Q: What does PBEsol ΔSCF on HSE06 geometries give for an O atom (bonded to 1 Ga at 1.79 Å and 2 Zn at 1.93 to 1.94 Å; 2.5 Å from the defect's centre; 0.5 Å into the amorphous InGa3Zn2O8 from the interface) at an O vacancy with added 2 F (charge 0; 2.4 Å into the amorphous InGa3Zn2O8 from the interface) in a stack of amorphous HfO2 on amorphous InGa3Zn2O8 (remark: atoms' shifts narrowly missed their lab check; one small model of the interface)?
A: The O 1s BE shift (reference: mean peak position inside the amorphous InGa$_3$Zn$_2$O$_8$, defect absent) is -0.48 eV, the oxygen 1s chemical shift excluding final-state screening, referred to the average photoemission line inside the amorphous InGa$_3$Zn$_2$O$_8$ film without the defect is -0.60 eV and the ΔBE(O 1s), final-state component, w.r.t. avg. BE inside defect-free a-InGa$_3$Zn$_2$O$_8$ is 0.12 eV.

Task: estimate the r2SCAN ΔSCF result for an O atom (neighbours Ga at 1.82 Å (which has 4 O), Ga at 1.82 Å (4 O), Zn at 2.39 Å (5 O); 2.96 Å from the defect) at interstitial H (charge -1; as H on metal; nearest metals Ga at 1.5 Å, Ga at 2.5 Å, Ga at 2.8 Å, Ga at 3.0 Å and Ga at 3.1 Å) in a-Ga-Zn-O (cation ratio Ga:Zn = 2:1) (remark: not checked against measurements; a learned potential made the glass; usually not the lowest form at this charge; without the cell's charged background, about 0.2 eV higher per unit of positive charge).
Answer: O 1s XPS binding energy shift vs. the mean over O atoms in the defect-free film -0.62 eV

Q: What does LAK ΔSCF on r2SCAN geometries give for an O atom (of a hydroxyl; neighbours Zn at 2.06 Å (which has 4 O), In at 2.17 Å (5 O), In at 2.50 Å (6 O); H at 0.985 Å; 0.98 Å from the defect) at two interstitial H from a split H2 (charge 0; as one H on metal and a hydroxyl; the metals nearest to either H are Zn at 1.7 Å, Zn at 1.8 Å, Zn at 2.2 Å, In at 2.6 Å and In at 2.8 Å) in amorphous InGaZnO_x (In/Ga/Zn molar ratio 2/1/3) (remark: a learned potential made the glass)?
A: The O 1s XPS binding energy shift vs. the mean over O atoms in the defect-free film is 1.67 eV.

Q: What does PBEsol ΔSCF on r2SCAN geometries give for a Ba dopant on a Hf site neighboring a Zr dopant on a Hf site in monoclinic hafnia (charge -2, atom: O with 1 Zr at 1.93 Å, 1 Hf at 2.05 Å and 1 Ba at 2.40 Å, 1.9 Å from the defect) (remark: such values missed their lab check)?
A: The O 1s core-level shift relative to the same site in the perfect crystal is -0.99 eV and the O 1s core-level shift with respect to the site-averaged pristine bulk value is -1.23 eV.

Task: estimate the HSE06 ΔSCF on r2SCAN+rVV10 geometries result for an O atom (in C12H9Co2O6; bonded to C; one of 3 alike) of reacted dicobalt hexacarbonyl tert-butylacetylene (split into C12H9Co2O6 (on N and Si) and H (on N)) on bare β-Si3N4(0001) (coverage 0.67 per nm²) (remark: not checked against measurements; the surface is metastable, as it has a lower form; other products may be lower; less sure, as electrons probably drifted into a level that the hole pulls down).
Answer: core-level O 1s binding-energy shift (relative to O bonded to C in gaseous CCTBA) -1.05 eV

Q: What does r2SCAN ΔSCF on HSE06 geometries give for an O atom (bonded to 3 Hf at 2.01 to 2.22 Å; 2.3 Å from the defect's centre; 2.3 Å into the amorphous HfO2 from the interface) at an O vacancy with added H (charge -1; 1.5 Å into the amorphous HfO2 from the interface) in a stack of amorphous HfO$_2$ film on amorphous SiO$_2$ (remark: atoms' shifts narrowly missed their lab check; one small model of the interface)?
A: The ΔBE (O 1s, same atom, with defect minus without) is 0.25 eV.

Q: What does r2SCAN ΔSCF on r2SCAN+rVV10 geometries give for an O atom (in C4H10AlO3; bonded to O and C; accepting an H bond from O) of the adsorbed product of the step O-AlEt2* + O3 → O-AlEt(CH2CH2-OOOH)* (earlier: AlEt3 monomer binds at O-H and loses Et as C2H6) on α-cristobalite SiO$_2$(101) with 4.9 Q³ silanols/nm² (coverage = 0.61/nm2) (remark: not checked against measurements; the product may have lower forms; less sure, as electrons probably drifted into a level that the hole pulls down)?
A: The O 1s binding energy shift relative to O bonded to O in gas-phase O$_3$ is -2.94 eV and the final-state contribution to the O 1s core-level shift relative to O bonded to O in gas-phase O$_3$ is -1.79 eV.

Task: estimate the r2SCAN ΔSCF on HSE06 geometries result for an O atom (bonded to 2 Si at 1.62 Å with an angle of 128°; 2.2 Å from the defect's centre; 5.3 Å into the amorphous SiO2 from the interface) at a Si dangling bond (backed by three O) with added Cl (charge 0; 4.6 Å into the amorphous SiO2 from the interface) in a stack of SiO$_2$/Si$_{0.75}$Ge$_{0.25}$(110) stack with the Si$_{0.75}$Ge$_{0.25}$ coherently strained to silicon (remark: atoms' shifts narrowly missed their lab check; one small model of the interface).
Answer: O 1s BE shift (reference: mean peak position inside the amorphous SiO$_2$, defect absent) 0.02 eV

Q: What does r2SCAN ΔSCF on r2SCAN+rVV10 geometries give for an O atom (in CO; bonded to C) of reacted Mo(CO)6 (split into C5MoO5 (on Cu) and CO (on Cu)) on bare Cu(100) (coverage 0.99 per nm²) (remark: not checked against measurements; other products may be lower)?
A: The O 1s XPS chemical shift (work function of the adsorbate-free surface added) from O bound to C in gas-phase molybdenum hexacarbonyl is -4.44 eV, the initial-state part of the O 1s shift (relative to O bonded to C in gaseous hexacarbonylmolybdenum, after adding the adsorbate-free surface's work function) is -0.95 eV and the final-state (screening) part of the O 1s shift (relative to O bonded to C in gaseous hexacarbonylmolybdenum, after adding the adsorbate-free surface's work function) is -3.49 eV.

Task: estimate the HSE06 ΔSCF result for an O atom (bonded to 3 Al at 1.79 to 1.93 Å; 3.6 Å into the amorphous Al2O3 from the interface) in a stack of amorphous Al$_2$O$_3$ film on amorphous InGaZn$_4$O$_7$ (remark: atoms' shifts narrowly missed their lab check; one small model of the interface).
Answer: O 1s chemical shift from the average binding energy in the bulk-like region of the amorphous Al$_2$O$_3$ 0.20 eV

Q: What does HSE06 ΔSCF on r2SCAN+rVV10 geometries give for an O atom (bonded to H and C, and to Ti of the surface; donating an H bond to F) of intact adsorbed MeOH on fluorinated rutile TiO$_2$(110) with terminal and bridging F coverages of 5.2 and 5.2 nm⁻² (coverage = 0.87/nm2) (remark: not checked against measurements; one of several forms of this termination; the surface is metastable, as it has a lower form)?
A: The O 1s XPS chemical shift referenced to gaseous methanol (O bonded to H and C) is 0.63 eV.

Task: estimate the r2SCAN ΔSCF result for an O atom (neighbours Zn at 1.97 Å (which has 4 O), Zn at 2.01 Å (4 O), In at 2.15 Å (6 O), Zn at 2.20 Å (4 O); 3.18 Å from the defect) at an O vacancy (charge 0; the missing O was bonded to 2 In and 2 Zn; nearest metals In at 1.7 Å, Zn at 2.1 Å, Zn at 2.4 Å, In at 2.6 Å and Zn at 3.2 Å) in amorphous In-Zn oxide (In:Zn = 1:2) (remark: not checked against measurements; a learned potential made the glass; it may ionize in a larger cell).
Answer: O 1s XPS binding energy shift vs. the mean over O atoms in the defect-free film -0.06 eV

Q: What does PBEsol ΔSCF on r2SCAN geometries give for a Ga dopant on a Mg site neighboring a Sc dopant on a Mg site in periclase (magnesia) (charge 0, atom: O with 4 Mg at 1.90 to 2.15 Å, 1 Sc at 2.11 Å and 1 Ga at 2.47 Å, 2.1 Å from the defect) (remark: such values missed their lab check)?
A: The O 1s core-level shift (CLS) referenced to the ideal bulk crystal is -0.82 eV.

Task: estimate the PBEsol ΔSCF on HSE06+D3(BJ) geometries result for an O atom (bonded to 3 Hf at 2.01 to 2.17 Å; 2.5 Å from the defect's centre; 4.1 Å into the amorphous HfO2 from the interface) at an O vacancy (charge 0; 3.2 Å into the amorphous HfO2 from the interface) in a stack of amorphous HfO$_2$/monolayer WS$_2$ stack (remark: atoms' shifts narrowly missed their lab check; one small model of the interface).
Answer: ΔBE (O 1s, same atom, with defect minus without) 0.06 eV, initial-state part of the defect-induced O 1s BE shift (same atom, with vs. without the defect) 0.24 eV and final-state (screening) contribution to the O 1s binding energy shift relative to the same atom in the defect-free structure -0.18 eV

Q: What does PBEsol ΔSCF on HSE06 geometries give for an O atom (bonded to 1 Zr at 2.07 Å and 2 Hf at 2.17 to 2.19 Å; 4.1 Å from the defect's centre; 4.3 Å into the amorphous Hf0.5Zr0.5O2 from the SiO2/Hf0.5Zr0.5O2 interface nearest the channel's upper face) at interstitial H (charge -1; 4.7 Å into the amorphous Hf0.5Zr0.5O2 from the SiO2/Hf0.5Zr0.5O2 interface nearest the channel's lower face) in a stack of Hf0.5Zr0.5O2/SiO2 on Si(001) (remark: atoms' shifts narrowly missed their lab check; one small model of the interface; includes this model's interface dipole)?
A: The O 1s binding energy shift with respect to the average peak position within the amorphous SiO$_2$ on top of the channel without the defect is -1.78 eV, the ΔE$_{IS}$(O 1s) relative to the mean line in defect-free amorphous SiO$_2$ on the channel's upper face is -0.31 eV and the final-state (screening) part of the O 1s shift relative to the mean line inside the amorphous SiO$_2$ on the channel's upper face without the defect is -1.47 eV.

Q: What does r2SCAN ΔSCF give for an O atom (neighbours Ga at 1.85 Å (which has 4 O), In at 2.06 Å (5 O), In at 2.14 Å (5 O); 2.33 Å from the defect) at an O vacancy (charge +2; the missing O was bonded to 2 In and 1 Ga; nearest metals In at 2.5 Å, Ga at 2.6 Å, In at 2.6 Å, In at 3.2 Å and In at 3.5 Å) in amorphous InGaZnO_x (In/Ga/Zn molar ratio 4/1/1) (remark: not checked against measurements; a learned potential made the glass; without the cell's charged background, about 0.2 eV higher per unit of positive charge)?
A: The O 1s XPS binding energy shift vs. the mean over O atoms in the defect-free film is 0.77 eV.

Q: What does r2SCAN ΔSCF give for an O atom (of a hydroxyl; neighbours Zn at 2.01 Å (which has 4 O), In at 2.24 Å (4 O); H at 0.980 Å; 0.98 Å from the defect) at interstitial H (charge -1; as a hydroxyl; nearest metals Zn at 2.5 Å, Zn at 2.6 Å, In at 2.7 Å, In at 2.8 Å and In at 3.1 Å) in amorphous In-Ga-Zn oxide (In:Ga:Zn = 1:3:6) (remark: a learned potential made the glass; metals trap two of the electrons, and in HSE06 such forms are almost never as stable as charge +1; without the cell's charged background, about 0.2 eV higher per unit of positive charge)?
A: The O 1s XPS binding energy shift vs. the mean over O atoms in the defect-free film is 0.24 eV.

Task: estimate the HSE06 ΔSCF result for an O atom (bonded to 3 Al at 1.81 to 1.88 Å; 5.4 Å from the defect's centre; 3.2 Å into the amorphous Al2O3 from the interface at the Ga face (0001) of GaN) at an O vacancy (charge 0; 1.1 Å into the amorphous Al2O3 from the interface at the Ga face (0001) of GaN) in a stack of Al$_2$O$_3$ on (0001) GaN (remark: atoms' shifts narrowly missed their lab check; one small model of the interface; the glass has partly ordered; not converged with the cell's size).
Answer: ΔBE (O 1s, same atom, with defect minus without) -0.14 eV

Task: estimate the r2SCAN ΔSCF on HSE06 geometries result for an O atom (bonded to 2 Ge at 1.74 to 1.77 Å with an angle of 128°; 3.2 Å from the defect's centre; 0.6 Å into the amorphous GeO2 from the interface) at a Ge dangling bond (backed by three Ge) with added F (charge 0; 0.7 Å into the Ge from the interface) in a stack of nitrided GeO$_2$ film on the Ge(001) substrate (remark: atoms' shifts narrowly missed their lab check; one small model of the interface).
Answer: O 1s BE shift (reference: mean peak position inside the amorphous GeO$_2$, defect absent) -0.96 eV

Task: estimate the r2SCAN ΔSCF result for an Al dopant on a La site neighboring a Sr dopant on a La site in hexagonal lanthana (space group P$\bar{3}$m1) (charge -1, atom: O with 1 Al at 1.79 Å, 2 La at 2.49 to 2.50 Å and 1 Sr at 2.79 Å, 1.8 Å from the defect) (remark: such values missed their lab check).
Answer: O 1s core-level shift relative to the same site in the perfect crystal 0.20 eV, O 1s core-level shift with respect to the site-averaged pristine bulk value 0.33 eV, initial-state component of the oxygen 1s XPS chemical shift, referenced to the same crystallographic site in the defect-free host -0.15 eV and final-state relaxation contribution to the O 1s BE shift from the perfect-lattice value at the same site 0.35 eV

Q: What does LAK ΔSCF on r2SCAN geometries give for an O atom (neighbours Ga at 1.84 Å (which has 4 O), Ga at 1.86 Å (4 O), Zn at 1.99 Å (4 O)) in a-Ga-Zn-O (cation ratio Ga:Zn = 5:1) (melt-quench model no. 4, without defects) (remark: not checked against measurements; a learned potential made the glass)?
A: The O 1s XPS binding energy shift vs. the mean over O atoms in the defect-free film is 0.25 eV.

Q: What does r2SCAN ΔSCF on HSE06 geometries give for an O atom (bonded to 2 Si at 1.59 to 1.65 Å with an angle of 168°; 3.1 Å from the defect's centre; 1.0 Å into the Si from the interface) at a Si dangling bond (backed by three Si, a model of the Pb1 centre) with added O (charge +1; 0.8 Å into the Si from the interface) in a stack of SiO$_2$/Si(001) interface (remark: atoms' shifts narrowly missed their lab check; one small model of the interface; the defect has rebonded away from its first site; a final state kept from drawing electrons into an empty level)?
A: The ΔBE (O 1s, same atom, with defect minus without) is 0.61 eV.

Q: What does HSE06 ΔSCF on r2SCAN geometries give for an O atom (neighbours In at 2.05 Å (which has 5 O), In at 2.09 Å (6 O), In at 2.13 Å (6 O); 2.41 Å from the defect) at interstitial H (charge -1; as H on metal; nearest metals Zn at 1.7 Å, In at 1.9 Å, In at 2.2 Å, In at 2.8 Å and In at 3.2 Å) in amorphous InGaZnO_x (In/Ga/Zn molar ratio 3/1/2) (remark: not checked against measurements; a learned potential made the glass; usually not the lowest form at this charge; without the cell's charged background, about 0.2 eV higher per unit of positive charge)?
A: The O 1s XPS binding energy shift vs. the mean over O atoms in the defect-free film is -0.53 eV.

Q: What does HSE06 ΔSCF on r2SCAN geometries give for the O atom (of those within 4 Å) whose 1s level changes most at an O vacancy holding one H (charge -1; with two electrons trapped on metals) in amorphous form of In$_2$O$_3$ (remark: not checked against measurements; a learned potential made the glass; without the cell's charged background, about 0.2 eV higher per unit of positive charge; most sites may ionize in a larger cell; some sites aren't minima in HSE06; some sites include a lasting rearrangement of the glass; most sites are probably less stable than at charge +1)?
A: The mean O 1s core-level binding-energy shift over 9 sites (relative to the O mean in the defect-free film) is -0.40 eV, the lowest O 1s core-level shift among 9 sites, relative to the mean O 1s binding energy of the defect-free film is -1.25 eV, the O 1s core-level binding energy shift relative to the O average in the defect-free film (maximum over 9 sites) is 0.43 eV, the O 1s BE shift vs. the defect-free film's O mean (average of the 5 sites with 3 In as bonded neighbors) is -0.60 eV and the O 1s BE shift vs. the defect-free film's O mean (average of the 4 sites with 4 In as bonded neighbors) is -0.15 eV.

Q: What does HSE06 ΔSCF give for an O atom (bonded to 4 Al at 1.81 to 2.04 Å; 4.4 Å from the defect's centre; 4.1 Å into the amorphous Al2O3 from the interface) at an O vacancy (charge +2; 3.1 Å into the amorphous Al2O3 from the interface) in a stack of amorphous HfO$_2$ film on amorphous Al$_2$O$_3$ (remark: atoms' shifts narrowly missed their lab check; one small model of the interface; atoms move off their sites; the defect has rebonded away from its first site)?
A: The ΔBE (O 1s, same atom, with defect minus without) is 1.34 eV.

Task: estimate the LAK ΔSCF on r2SCAN geometries result for an O atom (bonded to 3 Hf at 2.02 to 2.20 Å; 2.4 Å from the defect's centre; 3.2 Å into the monoclinic HfO2(001) from the electrode's outer plane) at an O vacancy (0.9 Å outside the electrode's outer plane) in a stack of monoclinic HfO2(001) between TiN(111) electrodes (remark: atoms' shifts narrowly missed their lab check; one small model of the interface; the shift's zero is unsure by a few tenths of an eV).
Answer: O 1s core-level binding-energy shift ΔE$_B$ from the mean peak position 3 to 5.5 Å from the metal in monoclinic HfO$_2$(001) with the defect absent -0.29 eV

Task: estimate the r2SCAN ΔSCF result for an O atom (bonded to 3 Al at 1.73 to 1.82 Å; 2.6 Å from the defect's centre; 3.7 Å into the amorphous Al2O3 from the electrode's outer plane) at N on O's site (2.1 Å into the amorphous Al2O3 from the electrode's outer plane) in a stack of amorphous Al$_2$O$_3$ sandwiched between TiN(001) electrodes (remark: atoms' shifts narrowly missed their lab check; one small model of the interface; the stack has a lower, rebuilt form; the shift's zero is unsure by a few tenths of an eV).
Answer: O 1s XPS chemical shift from the mean binding energy 3–5.5 Å from the metal electrode in defect-free amorphous Al$_2$O$_3$ -0.38 eV

Task: estimate the LAK ΔSCF on r2SCAN geometries result for an O atom (neighbours Ga at 2.07 Å (which has 6 O), In at 2.11 Å (6 O), In at 2.14 Å (6 O), In at 2.42 Å (7 O); 3.67 Å from the defect) at an O vacancy (charge +2; the missing O was bonded to 2 In and 2 Ga; nearest metals In at 1.8 Å, Ga at 2.1 Å, In at 2.2 Å, Ga at 2.6 Å and Ga at 3.4 Å) in a-In-Ga-O (cation ratio In:Ga = 2:1) (remark: not checked against measurements; a learned potential made the glass; includes a lasting rearrangement of the glass; without the cell's charged background, about 0.2 eV higher per unit of positive charge).
Answer: O 1s XPS binding energy shift vs. the mean over O atoms in the defect-free film -1.02 eV

Q: What does PBEsol ΔSCF on HSE06 geometries give for an O atom (bonded to 2 Ga at 1.86 to 1.91 Å, 1 Zn at 1.93 Å and 1 In at 2.27 Å; 4.5 Å from the defect's centre; 4.8 Å into the amorphous InGaZnO4 from the interface) at an O vacancy with added 2 H (charge +2; 5.1 Å into the amorphous InGaZnO4 from the interface) in a stack of amorphous HfO$_2$ film on amorphous InGaZnO$_4$ (remark: atoms' shifts narrowly missed their lab check; one small model of the interface; includes a wider rearrangement of the stack; the passivant doesn't stay bonded at the defect)?
A: The ΔBE (O 1s, same atom, with defect minus without) is 0.65 eV, the initial-state part of the defect-induced O 1s BE shift (same atom, with vs. without the defect) is 0.48 eV and the final-state (screening) contribution to the O 1s binding energy shift relative to the same atom in the defect-free structure is 0.17 eV.

Q: What does r2SCAN ΔSCF on HSE06 geometries give for an O atom (bonded to 4 Al at 1.77 to 2.11 Å; 4.1 Å from the defect's centre; 4.5 Å into the amorphous Al2O3 from the interface) at an O vacancy (charge +2; 0.4 Å into the amorphous Al2O3 from the interface) in a stack of amorphous Al$_2$O$_3$ film on amorphous InGaZnO$_4$ (remark: atoms' shifts narrowly missed their lab check; one small model of the interface; includes a wider rearrangement of the stack; an unsure alignment; atoms move off their sites)?
A: The O 1s BE shift (reference: mean peak position inside the amorphous Al$_2$O$_3$, defect absent) is 0.82 eV.

Task: estimate the r2SCAN ΔSCF result for an O atom (of a hydroxyl; neighbours Zn at 2.01 Å (which has 4 O), Zn at 2.06 Å (4 O), Zn at 2.10 Å (4 O); H at 0.968 Å; 0.97 Å from the defect) at interstitial H (charge +1; as a hydroxyl; nearest metals Zn at 2.6 Å, Zn at 2.6 Å, Zn at 2.7 Å, Zn at 3.1 Å and Ga at 3.4 Å) in a-Ga-Zn-O (cation ratio Ga:Zn = 1:5) (remark: a learned potential made the glass; includes a lasting rearrangement of the glass; without the cell's charged background, about 0.2 eV higher per unit of positive charge).
Answer: O 1s XPS binding energy shift vs. the mean over O atoms in the defect-free film 1.60 eV

Task: estimate the r2SCAN ΔSCF result for a Mg dopant on an Al site neighboring Cu in an interstitial position in corundum (aluminum oxide) (charge 0, atom: O with 3 Al at 1.84 to 1.95 Å, 1 Cu at 2.08 Å and 1 Mg at 2.09 Å, 2.1 Å from the defect) (remark: such values missed their lab check).
Answer: O 1s core-level shift (CLS) referenced to the ideal bulk crystal -0.29 eV, initial-state component of the oxygen 1s XPS chemical shift, referenced to the defect-free host -0.04 eV and screening contribution to the O 1s binding-energy shift with respect to the pristine crystal -0.25 eV